DFT results

[RS-DDH] Rb2PdF2Cl2 (Cmmm), Br substituting for Cl, 1 in 8: calculated max. energy gap near E_F = 5.359 eV, calculated highest occupied to lowest unoccupied eigenvalue gap = 5.359 eV
[PBEsol] tetragonal VNbY2Se8 (I-4, #82): highest Gamma-point phonon wavenumber of the calculated cell = 336.0 cm^-1
[PBEsol] trigonal Sn2Ti6O (P-3m1, #164), (0001)-oriented surface, 18.9 Å thin film: vacuum work function = 4.4 eV
[LDA] CrSeI (P21/m), Sb substituting for Se, 1 in 8 (remark: doubtful): total magnetic moment per cell = 23 Bohr magnetons, largest on-site spin moment = 3.323 Bohr magnetons
[PBEsol] hexagonal TaScN2 (P63/mmc, #194), (11-20)-oriented surface, 7.6 Å thin film: surface energy γ = 3.2 J/m^2
[PET-OMat-S+D3(BJ) (machine-learned potential)] Ga3AlP3Sb (Pmm2), neutral P-on-Sb antisite, 32-atom cell, from the pure elements: formation enthalpy = -0.8 eV
[LDA] Ge7C (P-43m): average volume per atom = 19 A^3/atom
[SevenNet-0 (machine-learned potential)] tetragonal CuPd2V (P4/mmm, #123), (110)-oriented surface, 7.7 Å thin film: surface energy γ = 1.5 J/m^2
[SCAN+rVV10] tetragonal Ir4Ru (I4/m, #87), (110)-oriented surface, 8.5 Å thin film (remark: doubtful: it includes the strain energy of another functional's geometry): surface energy γ = 3.9 J/m^2
[r²SCAN] trigonal Mo2FeKO8 (P-3m1, #164), (10-10)-oriented surface, 9.8 Å thin film: E_vac − E_VBM = 5.8 eV
[HSE06] hexagonal Mg3Ca (P63/mmc, #194), (10-11)-oriented surface, 3.9 Å thin film (remark: doubtful: it includes the strain energy of another functional's geometry): surface energy γ = 0.7 J/m^2
[LDA] monoclinic PdSe6Cl2 (P21/c, #14), Sb_Se (site 1 of 3), 1-in-24 replacement: total magnetic moment per cell = 1 Bohr magnetons, largest on-site spin moment = 0.562 Bohr magnetons